When indium monotelluride-II is calculated with vdW-DF3-opt2 (remark: the same as its TO mode, since it is a metal in this method), the wavenumber of the LO mode at the zone centre is 86.3 cm⁻¹.
When BiTeI (bismuth telluroiodide) (No. 156) is calculated with r²SCAN+D3 (remark: the highest of several in any direction), the wavenumber of the LO mode at the zone centre is 155 cm⁻¹.
We ran PBE0 on rutile ruthenium dioxide (remark: the highest of several in any direction) and found that its wavenumber of the LO mode at the zone centre is 800 cm⁻¹.
We ran r2SCAN on YAG (Y3Al5O12) (Ia-3d) (remark: the highest of several) and found that its wavenumber of the LO mode at the zone centre is 856 cm⁻¹.